PET-OMAD-S (machine-learned potential) gives ordered Li2SiSe2.5S0.5 in Cm a GH of 12.38 GPa, a polycrystalline Young's modulus (Hill) of 32.91 GPa, a maximum zone-centre phonon frequency ω_max of the modelled cell of 470.5 cm⁻¹, an energy relative to the composition-weighted average of Li2SiS3 and Li2SiSe3 in their Cmc21 forms of 4.599 meV per atom, a Poisson's ratio νH in the Hill approximation of 0.330 and a longitudinal wave velocity of the polycrystalline aggregate of 3.892 km s⁻¹.

DFT-PBEsol gives tetragonal scheelite bismuth vanadate in I4_1/a a GH of 48.65 GPa, a polycrystalline Young's modulus (Hill) of 130.6 GPa, a C11 of 209.0 GPa, a C12 of 123.5 GPa, a C13 of 100.7 GPa and a C33 of 182.7 GPa.

DFT (r2SCAN) predicts that HMgOF in Pmn21 has a GH of 61.10 GPa, a polycrystalline Young's modulus (Hill) of 152.9 GPa, a Poisson's ratio νH in the Hill approximation of 0.251, a longitudinal wave velocity of the polycrystalline aggregate of 7.959 km s⁻¹, a vt (polycrystal) of 4.587 km s⁻¹ and a ΘD (elastic) of 739.5 K.

PET-MAD-S 1.6 (machine-learned potential) gives BeCd3Te2Se2 in Cmm2 a GH of 19.38 GPa, a polycrystalline Young's modulus (Hill) of 51.12 GPa, a maximum zone-centre phonon frequency ω_max of the modelled cell of 418.0 cm⁻¹, an energy relative to the composition-weighted average of BeCd3Se4 and BeCd3Te4 in their P-43m forms of 19.61 meV per atom, a Poisson's ratio νH in the Hill approximation of 0.319 and a longitudinal wave velocity of the polycrystalline aggregate of 3.623 km s⁻¹.